Al2CaBa2As4 in C2/m, monoclinic by LDA -> enthalpy of formation -1.0 eV per atom
Pd3PtSr2 in R-3m, rhombohedral by r²SCAN -> enthalpy of formation -0.7 eV per atom
Au2Ta in P6/mmm, hexagonal by SCAN -> enthalpy of formation -0.1 eV per atom
AgAl3Ba2 in R-3m, rhombohedral by TPSS (remark: doubtful: it includes the strain energy of another functional's geometry) -> enthalpy of formation -0.2 eV per atom
ZrPtPdZn in Imm2 by MS-B86bl -> enthalpy of formation -0.8 eV per atom
ZrAuCuZn in F-43m by r2SCAN+SOC -> enthalpy of formation -0.4 eV per atom
MgSrBaSb2 in Cmc21, orthorhombic by rev-vdW-DF2 (remark: doubtful: it includes the strain energy of another functional's geometry) -> enthalpy of formation -1.0 eV per atom
HfZn3Mg3O8 in C2/m, monoclinic by GGA-PBEsol -> enthalpy of formation -2.3 eV per atom